YGeTaO6 (No. 102), on the lattice of ScGeTaO6 / HSE / calculated band gap: 4.45 eV
WReS2Te2 (Cm), at 4 GPa / HSE06+D3(BJ) / electronic DOS in a window of about ±0.4 eV centered on the Fermi energy: 0.118 states/eV per atom